Computed values

Calculations on the dissociation of adsorbed Hf(NH2)Cl2 into adsorbed Hf(NH)Cl2 and H on the Hf/N-terminated HfN(100) surface with rev-vdW-DF2 (remark: this method missed its lab check; the barrier may be too low, as DFT didn't follow the whole path) yield an activation barrier from the adsorbed reactant of 0.65 eV.

With harmonic transition-state theory on RPBE//rev-vdW-DF2, we obtain for the reaction Ru(dmbd)(CO)3* → Ru(CH3C(CH2)C(CH2)CH2)(CO)3* + H* on Al-terminated RuAl(100) precovered with 6.2 CH3 per nm² (1.61 nm² cell, dmbd: 2,3-dimethylbutadiene) (remark: the barrier may be too high, as the path starts above the reactants' lowest state; may be too fast, as any rise to the separated fragments isn't counted) a log10 of the reaction probability per collision from the gas (300 °C, if the layer doesn't block it) of -49.7.

Calculations on the SiH3Cl* → SiH3* + Cl* step on Co/Si-terminated CoSi(100) carrying 0.6 preadsorbed 1,4-diisopropyl-1,4-diazabutadiene (iPr-dad) ligands per nm² (1.56 nm² cell, iPr-dad: 1,4-diisopropyl-1,4-diazabutadiene) with harmonic transition-state theory on r2SCAN+rVV10//rev-vdW-DF2 (remark: the same calculation in rev-vdW-DF2 missed its lab check on clean surfaces' barriers; it may split as it lands; the slab's lower magnetic state isn't used) yield a log10 of the forward rate constant in s⁻¹ (200 °C) of 9.2, a log10 of the forward rate constant in s⁻¹ (300 °C) of 9.9 and a log10 of the forward rate constant in s⁻¹ (400 °C) of 10.3.

With rev-vdW-DF2//r2SCAN+rVV10, we obtain for the etch reaction NiO(s) + 2 HCl(g) + 2 NH3(g) → NiCl2(NH3)2(g) + H2O(g) of bulk NiO [Fm-3m] (remark: only r2SCAN+rVV10 has a lab check's verdict; another spin state is close in energy) an overall reaction energy per atom removed of -2.10 eV.

Calculations on a single In adatom at a close-packed step of Nb(110) with transition-state theory on PBEsol (remark: the same calculation in r2SCAN+rVV10 missed its lab check on barriers) yield a rate per path of hopping on the terrace (25 °C) of 9.2e+09 s⁻¹ and a rate per path of hopping on the terrace (100 °C) of 2.4e+10 s⁻¹.

Calculations on η2-CuAl(001) (Al/Cu-terminated, axes b < c < a) with an adlayer of F atoms (surface cell area 1.23 nm²) with rev-vdW-DF2 (remark: the surface itself rearranges) yield a work function (6.5 per nm²) of 5.78 eV and a mean Bader charge per adsorbate (6.5 per nm²) of -0.90 e.

Calculations on an N atom (in C12H33HfN4; bonded to 2 C and Hf; N-C 1.47 Å, N-Hf 2.11 Å) of reacted Hf(NEtMe)4 (turned into C12H33HfN4 (with H from the slab, on O)) on OH-terminated bixbyite In2O3(111) with a bridging OH density of 3.4 nm⁻² (surface concentration Γ = 0.56 nm⁻²) with r2SCAN ΔSCF on r2SCAN+rVV10 geometries (remark: not checked against measurements; other products may be lower) yield a core-level N 1s binding-energy shift (relative to N bonded to 2 C and Hf in gaseous Hf(NEtMe)4) of -0.18 eV, an initial-state part of the N 1s shift (relative to N bonded to 2 C and Hf in gaseous Hf(NEtMe)4) of 0.99 eV and a final-state (screening) part of the N 1s shift (relative to N bonded to 2 C and Hf in gaseous Hf(NEtMe)4) of -1.17 eV.

Calculations on a free-standing 0.84 nm diameter [0001] nanowire of Ni2Al3 [P-3m1] (20 atoms per repeat, as Al12Ni8, 300 K, current along the wire) with PBEsol on rescaled r2SCAN geometries (remark: not checked against measurements) yield a ballistic conductance (Fermi level shifted by -0.2 eV) of 4.67 G₀, a ballistic conductance (Fermi level shifted by -0.1 eV) of 5.77 G₀, a ballistic conductance (Fermi level shifted by +0.1 eV) of 5.94 G₀ and a ballistic conductance (Fermi level shifted by +0.2 eV) of 5.51 G₀.

With PBE0-D3(BJ)/SMD//B3LYP-D4, we obtain for Si nitride Si-N bond cleavage by OH⁻ (Si(OH)3-NHSiH3 cluster, aqueous phase) (explicit solvation by 4 further H2O, 1 mol dm⁻³ etchant, associative mechanism as an alternative to the lowest route found) (remark: this method missed its lab check; ωB97M-V's Si-N barriers are far below those from measured etch rates) a Gibbs energy barrier at 25 °C (largest rise from the reactants or any minimum reached first) of 68.7 kJ/mol.

With r2SCAN molecular dynamics, we obtain for one impact of a neutral 25 eV He atom on fluorinated monoclinic HfO2(-111), with 18.3 F per nm² (incident along the normal, aimed at a point 0.1 Å from the highest Hf atom, on a line that passes 0.54 Å from F 1.8 Å above the top and 0.10 Å from Hf at the top, slab at 0 K, depths below the host's highest atom, negative above it) (remark: one trajectory, not a mean) a kinetic energy of the slab (at 0.4 fs) of 0.00 eV, a kinetic energy of the slab (at 2.2 fs) of 0.00 eV, a kinetic energy of the slab (at 4.1 fs) of 0.00 eV, a kinetic energy of the slab (at 6.2 fs) of 0.46 eV, a kinetic energy of the slab (at 7.2 fs) of 1.77 eV and a kinetic energy of the slab (at 9.4 fs) of 5.54 eV.

With DFT-r2SCAN, we obtain for an O atom (bonded to 2 In and 1 Zn; 2.67 Å from the defect) at interstitial H (charge +1; as a hydroxyl; nearest metals Zn at 2.4 Å, In at 2.5 Å, Zn at 2.7 Å, In at 2.7 Å and Ga at 3.0 Å) in amorphous mixed oxide of indium, gallium and zinc in the atomic proportions 2:1:3 (remark: such values missed their lab check; a learned potential made the glass; includes a lasting rearrangement of the glass) a quadrupole coupling C_Q of ¹⁷O of 4.91 MHz and a field-gradient asymmetry η of 0.59.

Calculations on the gas-phase conversion of Zn(C2H5)(NH2) to Zn(NH2)2 via protonolysis by NH3 with release of C2H6 with transition-state theory with Eckart tunneling on PBE0-D3(BJ)//ωB97X-D3(BJ) (remark: the same calculation in ωB97M-V missed its lab check on rates) yield a log10 of the rate constant in cm³ molecule⁻¹ s⁻¹ (100 °C, high-pressure limit) of -26.5, a log10 of the rate constant in cm³ molecule⁻¹ s⁻¹ (200 °C, high-pressure limit) of -23.9, a log10 of the rate constant in cm³ molecule⁻¹ s⁻¹ (300 °C, high-pressure limit) of -22.1 and a log10 of the rate constant in cm³ molecule⁻¹ s⁻¹ (400 °C, high-pressure limit) of -20.8.

With r2SCAN+rVV10//rev-vdW-DF2, we obtain for adsorbed SiH4 reacting with adsorbed Br to give adsorbed SiH3 plus adsorbed HBr on the Si-terminated (110) surface of Mo3Si precovered with 7.4 Br per nm² (surface cell area 1.35 nm²) (remark: the same calculation in rev-vdW-DF2 missed its lab check on clean surfaces' barriers; the layer rearranges into a higher form than its reference, and a lower one may exist; an adsorbed state may be short-lived; the barrier may be too high, as the path starts above the reactants' lowest state; only an estimate, as no saddle converged) a reverse activation barrier from the separately adsorbed products of 3.11 eV.

With DFT-HSE06, we obtain for a substitutional nitrogen impurity at the oxygen site next to a substitutional yttrium impurity at the zirconium site (N_O–Y_Zr) in ordered Hf0.5Zr0.5O2 [No. 7] (polar orthorhombic phase, Hf and Zr in alternate (001) planes, charge +1, spin 1/2, on the O site with 2 Hf and 1 Zr at a mean 2.11 Å, about C1 symmetry, nucleus: Hf with 6 O at 2.07 to 2.29 Å and 1 N at 2.23 Å, 2.23 Å from the atom with the most spin) a net spin on the atom (in its Voronoi cell) of 0.014 electrons, a net p spin on the atom (in its PAW sphere) of 0.002 electrons and a net d spin on the atom (in its PAW sphere) of 0.009 electrons.

With r2SCAN ΔSCF on r2SCAN+rVV10 geometries, we obtain for a surface Zr atom (bonded to 6 O, and to I of the adsorbate; 1.5 Å below the adsorbate-free surface's top heavy atom) beside intact adsorbed SiH2I2 on hydroxylated monoclinic ZrO2 (-111) facet with 4.5 μ-OH groups per nm² (surface concentration Γ = 0.75 nm⁻²) (remark: its lab check passed, but had no case like this; its calibration, in a metal, may not carry over; at best metastable, as a reacted form is lower; a bond of the surface opens; less sure for a transition metal in a compound) a core-level Zr 3d5/2 binding energy (from the vacuum level of the adsorbate-free surface, calibrated to one measured line) of 186.16 eV.

Calculations on Y on Ge's site in α-quartz GeO2 [P3121] (charge +1, spin 1, about C1 symmetry, nucleus: O with 1 Ge at 1.78 Å, with the most spin) with DFT-HSE06 (remark: a lower, rearranged state exists; the ground state is unsure) yield a principal ¹⁷O hyperfine value (smallest in size) of 44.0 MHz, a principal ¹⁷O hyperfine value (middle in size) of 48.7 MHz, a principal ¹⁷O hyperfine value (largest in size) of -157 MHz and a core-polarization part of the isotropic ¹⁷O hyperfine coupling of 59.9 MHz.